DFT results

| Compound | Symmetry | Theory | C24 [GPa] | C25 [GPa] | C26 [GPa] | C34 [GPa] | C35 [GPa] | C36 [GPa] |
|---|---|---|---|---|---|---|---|---|
| LiTiO₂ | P1̄ | r²SCAN+U | 31.0 | -2.3 | -3.6 | -5.8 | -9.7 | 5.4 |